{"formula": "LiZnNbO4", "sg": "P4122", "case": "neutral Li-on-Nb antisite, 28-atom cell, from the pure elements", "xc": "DFT-PBEsol", "E_form [eV]": 11.69}
{"formula": "ordered Mg0.5Zn0.5O", "sg": "R-3m", "case": "neutral V_Zn, -3% equibiaxial strain in (0001) ∥ cubic {111}, supercell size: 28 atoms, pure elemental reservoirs", "xc": "DFT-PBEsol", "E_form [eV]": 4.76}
{"formula": "GeSi2N4", "sg": "P21/m", "case": "neutral Si_i, 28-atom cell, μi = μi(pure element)", "xc": "DFT-PBE", "remark": "doubtful: it includes the strain energy of another functional's geometry", "E_form [eV]": 3.68}
{"formula": "Ge3Si2C", "sg": "P3m1", "case": "neutral C vacancy, 24-atom cell, from the pure elements", "xc": "DFT-PBE", "E_form [eV]": -1.71}
{"formula": "normal spinel MgGa2O4", "case": "neutral Mg_Ga, 28-atom cell, μi = μi(pure element)", "xc": "PBE+D3(BJ)", "remark": "doubtful: it includes the strain energy of another functional's geometry", "E_form [eV]": 0.57}
{"formula": "AlNbCSi", "sg": "R3m", "case": "neutral V_Si, 28-atom cell, μi = μi(pure element)", "xc": "DFT-PBEsol", "E_form [eV]": 1.93}
{"formula": "Fe3Sn", "sg": "Fm-3m", "case": "neutral V_Fe (next to 4 Fe and 4 Sn), Sn-rich limit, 32-atom supercell", "xc": "DFT-PBEsol", "E_form [eV]": 0.16}
{"formula": "ZrTi3Te4P2", "case": "neutral P vacancy (next to 4 Ti and 2 Zr) in a sheet, 20-atom cell, from the pure elements", "xc": "DFT (LDA)", "remark": "doubtful: it includes the strain energy of another functional's geometry", "E_form [eV]": 4.22}
{"formula": "ordered Sn0.75Ge0.25O2", "sg": "Cmmm", "case": "neutral V_Sn (site 1 of 2), 24-atom cell, μi = μi(pure element)", "xc": "DFT-PBE", "E_form [eV]": 10.90}
{"formula": "ordered Ge1.5Si1.5N4", "sg": "P-6", "case": "neutral Si_Ge, 28-atom cell, μi = μi(pure element)", "xc": "optB86b-vdW", "remark": "doubtful: it includes the strain energy of another functional's geometry", "E_form [eV]": -2.85}
{"formula": "Sc3Ga2AlN6", "sg": "Cm", "case": "neutral V_Sc (site 1 of 3), 36-atom cell, μi = μi(pure element)", "xc": "MACE-MPA-0 (machine-learned potential)", "E_form [eV]": 7.20}
{"formula": "Ti2MoAl", "sg": "Fm-3m", "case": "neutral Mo_Al, 32-atom cell, μi = μi(pure element)", "xc": "MACE-MPA-0 (machine-learned potential)", "E_form [eV]": 1.01}
{"formula": "HfZrTiN3", "sg": "Imm2", "case": "neutral V_Hf, 30-atom cell, μi = μi(pure element)", "xc": "DFT (r2SCAN)", "E_form [eV]": 2.20}
{"formula": "SnSe2", "case": "neutral Sn-on-Se antisite in a sheet, under +0.5% of biaxial strain in its plane, 36-atom cell, Se-rich", "xc": "DFT-PBE", "E_form [eV]": 1.79}
{"formula": "spinel CdIn2O4", "sg": "Fd-3m", "case": "neutral V_Cd, 28-atom cell, μi = μi(pure element)", "xc": "PBE+D3(BJ)", "remark": "doubtful: it includes the strain energy of another functional's geometry", "E_form [eV]": 6.08}
{"formula": "ordered W0.5Mo0.5Al5", "sg": "P312", "case": "neutral V_Al (site 4 of 5), 36-atom cell, μi = μi(pure element)", "xc": "DFT-PBEsol", "E_form [eV]": 2.04}